First-principles data

Q: What does rev-vdW-DF2 give for adsorbed cyclo-CH2CHCHCHCHCH on the (111) surface of molybdenum?
A: The nearest surface Mo distance from adsorbate C is 2.27 Å, the nearest surface Mo distance from adsorbate H is 2.13 Å and the longest carbon-carbon bond length in the adsorbate is 1.52 Å.